DFT results

AuTlI4 [C2/m, No. 12]; r2SCAN+rVV10; avg. 1NN shell distance (I site) 2.656 Å
CuC4N6 [P4_2/mnm, No. 136], on the lattice of MnC4N6; r2SCAN; magnetization M 0.09 μB per atom
Nb4Mn3Fe [Pmmm, No. 47], +0.8% biaxial strain in the (010) plane; PBEsol; N(E) within ~0.2 eV of EF 0.638 states/eV per atom; spin polarization around the Fermi energy 43.01 %; maximum spin magnetic moment on a single atom 0.839 μB; strain energy 1.601 meV atom⁻¹; mean in-plane normal stress in the tension-positive convention 2.549 GPa
LiInTe2 (lithium indium telluride) [I-42d, No. 122], on the lattice of LiGaTe2; PBEsol (remark: doubtful); effective mass of electrons 0.42 m_e
Cu3SbTe4 [P-43m]; SCAN; N(E) within ~0.2 eV of EF 0.379 states/eV per atom
HfFeNi6 [P4/mmm, No. 123], -1% uniaxial strain along [001]; AM05; calculated band gap 0.00 eV
Cu3Se2 [R32, No. 155]; LDA; N(E) within ~0.2 eV of EF 0.867 states/eV per atom
TaRhCoZn [I-4m2, No. 119]; rSCAN (remark: doubtful: it includes the strain energy of another functional's geometry); ΔEf -0.37 eV/atom
SrLaPt2P2 [P-3m1, No. 164], -2% biaxial strain in the (0001) plane; r2SCAN (remark: doubtful); strain energy 15.60 meV atom⁻¹
In2PbCl2Br2 [C2/m, No. 12]; r2SCAN+rVV10; direction-averaged hole mass mh (harmonic mean) 0.673 m_e
ScAgSe2 [P3m1, No. 156], on the lattice of ScAgS2; DD-RSH-CAM+SOC; calculated band gap 1.78 eV
Ta6O [C2/m, No. 12]; SevenNet-l3i5 (machine-learned potential); Hill shear modulus 58.32 GPa; Hill Young's modulus EH 156.0 GPa; ν (Hill average) 0.338; vL (polycrystal) 3.881 km/s; aggregate shear-wave velocity VS 1.921 km/s; ΘD (elastic) 252.0 K
NbPtSi [Imma, No. 74]; MACE-MPA-0 (machine-learned potential); frequency of the lowest Γ-point optical mode (negative values denote imaginary frequencies) -25.17 1/cm
C13H11Br2N2Sb [Cm, No. 8], at 4 GPa; DD-RSH-CAM; calculated band gap 3.74 eV
NbMoCo [Cm, No. 8], at 2.5 GPa; r2SCAN; average volume per atom 14.5 Å^3/atom
HfTi5Ga4 [P4/m]; PET-OMat-S (machine-learned potential) (remark: without LO-TO splitting); ω_max(Γ) 319 1/cm
Fe2CoPd9 [P4/mmm, No. 123]; PET-OMat-S (machine-learned potential); frequency of the lowest Γ-point optical mode (negative values denote imaginary frequencies) 75.67 1/cm
AgZnPS2O2 [C2, No. 5]; LAK; effective mass of electrons 0.34 m_e
RbKZnS [F-43m, No. 216]; SevenNet-0 (machine-learned potential); ΔEf -0.43 eV/atom
Zn3S2Se [P6_3mc, No. 186], at 6 GPa; PBEsol; cell length a 3.755 Å; c-axis length 18.57 Å; density ρ 4.968 g cm⁻³; mean nearest-neighbour distance 2.286 Å; shortest S–X distance (X in the first shell) 2.262 Å; longest center-to-vertex distance in the S coordination polyhedron 2.287 Å
Ca3GeSe4 [P4/mmm, No. 123]; HSE06; calculated Eg (direct) 1.431 eV
C20H8N2S4 [P2_1, No. 4], at 6 GPa; rev-vdW-DF2; direction-averaged hole mass mh (harmonic mean) 1.254 m_e
Y5Cu4Ga [P4/mmm], at 2 GPa; PBEsol; average volume per atom 20.0 Å^3/atom
MgCd3Se3Te [P3m1, No. 156]; PET-OMAD-S+D3(BJ) (machine-learned potential) (remark: without LO-TO splitting); ω_max(Γ) 288 1/cm
C20H10N4O2 [P-1, No. 2], at 4 GPa; r2SCAN+D3(BJ); effective mass of electrons 1.28 m_e
U2Zr [P6/mmm]; PET-MAD-S 1.6 (machine-learned potential); ΔEf 0.00 eV/atom
monoclinic gallium(III) sulfide [Cc, No. 9]; HSE06; effective mass of electrons 0.27 m_e
AgAlS2 [Aem2]; r2SCANh; calculated band gap 1.82 eV; vs experiment: AgAlS2 (chalcopyrite, I-42d): band gap = 3.13 eV
MoTi4N5 [I4/mmm, No. 139], on the lattice of HfTi4N5; SevenNet-0 (machine-learned potential); Hill shear modulus 95.04 GPa; Hill Young's modulus EH 251.5 GPa; c11 364.2 GPa; c12 224.3 GPa; c13 117.4 GPa; c33 487.2 GPa
C5H9NSe3S [P1, No. 1]; rVV10; bulk modulus K 12 GPa
Fe3Ir4Si [I4/mmm, No. 139]; PET-OMat-S (machine-learned potential) (remark: not the ground state; without LO-TO splitting); ω_max(Γ) 310 1/cm
Nb2Co2In [P4/mbm, No. 127], +3% uniaxial strain along [100], other dimensions held; r2SCAN; N(E) within ~0.2 eV of EF 0.762 states/eV per atom; strain energy 10.48 meV atom⁻¹; axial stress under uniaxial loading (tensile positive) 7.322 GPa